Calculated properties

| compound | system | functional | remark | thermodynamic threshold (T = 0 K) [eV] |
|---|---|---|---|---|
| gas-phase dissociative ionization e⁻ + IrCp(py) → IrCp + pyridine⁺ + 2 e⁻ | py: pyridine | PBE0-D3(BJ)//ωB97X-D3(BJ) | not checked against measurements | 12.56 |
| the gas-phase dissociative ionization e⁻ + Te(CF3)Cl → Te(CF3)⁺ + Cl + 2 e⁻ | - | ωB97M-V//ωB97X-D3(BJ) | not checked against measurements | 11.82 |
| CHFBr⁺ + F + 2e⁻ channel in electron ionization of gaseous CHF2Br | - | r²SCAN-D4//ωB97X-D3(BJ) | - | 13.30 |
| dissociative attachment process e + V(CF3)Cl3 → Cl⁻ + V(CF3)Cl2 in the gas phase | - | PBE0-D3(BJ)//ωB97X-D3(BJ) | not checked against measurements | -0.25 |
| gas-phase dissociative ionization e⁻ + MoCl2(NCMe)2 → MoCl(NCMe)2 + Cl⁺ + 2 e⁻ | NCMe: acetonitrile | ωB97M-V//ωB97X-D3(BJ) | not checked against measurements | 17.63 |
| BH2(OH2)⁺ + H + 2e⁻ channel in electron ionization of gaseous BH3(OH2) | - | r²SCAN-D4//ωB97X-D3(BJ) | not checked against measurements | 9.99 |
| dissociative electron attachment to gas-phase ScBr2(NH2) yielding ScBr(NH2)⁻ + Br | - | r²SCAN-D4//ωB97X-D3(BJ) | not checked against measurements | 3.99 |
| H⁻ + PCl2⁺ ion-pair channel of gas-phase PHCl2 under electron impact | - | B2GP-PLYP-D3(BJ)//ωB97X-D3(BJ) | not checked against measurements | 11.04 |
| gas-phase dissociative ionization e⁻ + Ge(OH)(OtBu) → Ge(OtBu)⁺ + OH + 2 e⁻ | - | PBE0-D3(BJ)//ωB97X-D3(BJ) | not checked against measurements | 10.58 |
| the gas-phase dissociative ionization e⁻ + Si(OH)2(OMe)2 → Si(OH)(OMe)2⁺ + OH + 2 e⁻ | - | CCSD(T)//ωB97X-D3(BJ) | not checked against measurements | 12.17 |
| gas-phase dissociative electron attachment e⁻ + Ta(NEt)Cl3 → Ta(NEt)Cl2 + Cl⁻ | - | B2GP-PLYP-D3(BJ)//ωB97X-D3(BJ) | not checked against measurements | 1.48 |
| gas-phase dissociative electron attachment e⁻ + NsBu2 → CH3CH2CH(CH3)N + CH3CHCH2CH3⁻ | parent molecule: di-sec-butylaminyl radical | ωB97M-V//ωB97X-D3(BJ) | not checked against measurements | 3.35 |
| ionizing collision of an electron with a free HfF2Cl molecule producing HfF2 + Cl⁺ + 2e | - | CCSD(T)//ωB97X-D3(BJ) | not checked against measurements; the spin-orbit correction may lower a closed shell slightly too much | 17.81 |
| the gas-phase dissociative electron attachment e⁻ + PS → P⁻ + S | - | PBE0-D3(BJ)//ωB97X-D3(BJ) | not checked against measurements | 3.73 |
| dissociative attachment process e + HOCO → O⁻ + C(OH) in the gas phase | parent molecule: hydroxyformyl radical | CCSD(T)//ωB97X-D3(BJ) | not checked against measurements | 5.12 |
| gas-phase dissociative electron attachment e⁻ + SeMeCl → SeCl⁻ + CH3 | - | B2GP-PLYP-D3(BJ)//ωB97X-D3(BJ) | not checked against measurements | 0.16 |